DFT results

With vdW-DF-C09, we obtain for TiGeSi [C2/c, #15] (uniaxial [001] strain of +2%, laterally clamped) a density of states N(E) averaged over approximately E<sub>F</sub> ± 0.2 eV of 0.389 states/eV per atom.
Calculations on Ru<sub>2</sub>CoNi [P2/m, #10] with GGA-PBEsol yield a density of states N(E) averaged over approximately E<sub>F</sub> ± 0.2 eV of 1.238 states/eV per atom, a mean magnitude of the group velocity on the Fermi surface of 3.602 10⁵ m/s, a spin polarization around the Fermi energy of -11.20 % and a highest spin magnetic moment among all atomic sites of 1.093 Bohr magnetons.
Calculations on TmCd [Pm-3m, #221] with PBE+D3+U (remark: doubtful: the average over energy may be far from the value at the Fermi level itself, and can even change the other way) yield a density of states N(E) averaged over approximately E<sub>F</sub> ± 0.2 eV of 3.974 states/eV per atom, a mean magnitude of the group velocity on the Fermi surface of 1.012 10⁵ m/s and a spin polarization around the Fermi energy of -85.34 %.
Calculations on Pd<sub>4</sub>Se [P-42<sub>1</sub>c, #114] with GGA-PBE yield a density of states N(E) averaged over approximately E<sub>F</sub> ± 0.2 eV of 0.476 states/eV per atom.
Calculations on IrPtNi2Si4 [Pm] (-2% biaxial strain in the (100) plane) with GGA-PBE yield a density of states N(E) averaged over approximately E<sub>F</sub> ± 0.2 eV of 0.266 states/eV per atom, an E<sub>strained</sub> − E<sub>unstrained</sub> of 9.473 meV per atom and an average in-plane stress (σ<sub>xx</sub> + σ<sub>yy</sub>)/2 (tensile > 0) of -5.633 GPa.
With r2SCAN meta-GGA, we obtain for Au<sub>3</sub>Cu [Pm-3m, #221] (+1% uniaxial strain parallel to [001]) (remark: doubtful) a density of states N(E) averaged over approximately E<sub>F</sub> ± 0.2 eV of 0.318 states/eV per atom.
With GGA-PBEsol, we obtain for PdSnSb<sub>2</sub> [R3m, #160] a density of states N(E) averaged over approximately E<sub>F</sub> ± 0.2 eV of 0.409 states/eV per atom and a mean magnitude of the group velocity on the Fermi surface of 6.949 10⁵ m/s.
With GGA-PBE, we obtain for La2CoAlO6 [P4/mmm] a density of states N(E) averaged over approximately E<sub>F</sub> ± 0.2 eV of 0.343 states/eV per atom and a spin polarization around the Fermi energy of -73.17 %.
With GGA-PBEsol, we obtain for BiRuFe<sub>2</sub>O<sub>6</sub> [R3, #146] (under 2.5 GPa pressure) (remark: not the ground state) a density of states N(E) averaged over approximately E<sub>F</sub> ± 0.2 eV of 0.611 states/eV per atom, a spin polarization around the Fermi energy of -73.29 % and a highest spin magnetic moment among all atomic sites of 3.480 Bohr magnetons.
Calculations on WTiSi<sub>2</sub> [Pmm2, #25] ((001) biaxial strain, ε = +2%) with TPSS yield a density of states N(E) averaged over approximately E<sub>F</sub> ± 0.2 eV of 0.398 states/eV per atom and a mean magnitude of the group velocity on the Fermi surface of 6.065 10⁵ m/s.
Calculations on PtCu<sub>3</sub>Sn<sub>4</sub> [P2/m, #10] ((010) biaxial strain, ε = +2%) with vdW-DF-cx yield a density of states N(E) averaged over approximately E<sub>F</sub> ± 0.2 eV of 0.367 states/eV per atom.
Calculations on PtSbTe3 [R-3m] with rev-vdW-DF2 yield a density of states N(E) averaged over approximately E<sub>F</sub> ± 0.2 eV of 0.503 states/eV per atom.